First-principles data

Q: What does r2SCAN+rVV10 give for a free-standing (001) slab of tetragonal (P42/nmc) ZrO<sub>2</sub> with 6 cation layers (indexed with a = 3.6 Å, b = 3.6 Å, c = 5.2 Å, slab cell relaxed in plane, per-area values normalized to the as-cut area, no adsorbates) (remark: this method missed its lab check; the film left that phase as it relaxed, and what it became depends on the search)?
A: The change from the bulk in the spacing between cation layers 1 and 2 (counted from the surface, mean of both faces) is -6.1 %, the change from the bulk in the spacing between cation layers 2 and 3 (counted from the surface, mean of both faces) is 10.0 % and the change from the bulk in the spacing between cation layers 3 and 4 (counted from the surface, mean of both faces) is -6.7 %.

Q: What does r2SCAN+rVV10 give for a polar o-phase (Pca21) Hf<sub>0.5</sub>Zr<sub>0.5</sub>O<sub>2</sub> (111) film with 5 layers of metal ions and vacuum on both sides (c as the polar axis, Hf and Zr alternating plane by plane, 4 O removed from each face of the 45 Å² slab cell with 2 F added for each one) (remark: not checked against measurements)?
A: The change from the bulk in the spacing between cation layers 1 and 2 (counted from the polarization's positive face) is 8.4 %, the change from the bulk in the spacing between cation layers 3 and 4 (counted from the polarization's positive face) is 0.9 % and the change from the bulk in the spacing between cation layers 4 and 5 (counted from the polarization's positive face) is 15.9 %.